{"compound": "CrW2Ni9", "space_group": "P-3m1", "method": "OFR2", "net spin moment [Bohr magnetons per atom]": 0.47}
{"compound": "CuSiO3", "space_group": "Pmma, no. 51", "system": "-1.5% uniaxial strain along [010]", "method": "rVV10", "remark": "not the ground state", "net spin moment [Bohr magnetons per atom]": 0.20}
{"compound": "CoO", "space_group": "P4_2/mmc, no. 131", "system": "on the lattice of CrO", "method": "PBEsol+SOC", "net spin moment [Bohr magnetons per atom]": 0.53}
{"compound": "VPdGa", "space_group": "P-62m, no. 189", "method": "BEEF-vdW", "net spin moment [Bohr magnetons per atom]": 0.18}
{"compound": "MnAu2", "space_group": "I4/mmm, no. 139", "expt.": "saturation moment per atom 1.16 μB (tetragonal, in a saturating field, field-induced ferromagnetic state, extrapolated to infinite field and 0 K, magnetization)", "method": "HISS", "net spin moment [Bohr magnetons per atom]": 1.50}
{"compound": "MnCoP4", "space_group": "P2/m, no. 10", "method": "TM", "net spin moment [Bohr magnetons per atom]": 0.14}
{"compound": "Pb4ZnCuO6", "space_group": "C2/m, no. 12", "method": "optB86b-vdW", "net spin moment [Bohr magnetons per atom]": 0.08}
{"compound": "K2GaCoO4", "space_group": "Pm, no. 6", "system": "on the lattice of K2AuCoO4", "method": "LC-ωPBE", "net spin moment [Bohr magnetons per atom]": 0.00}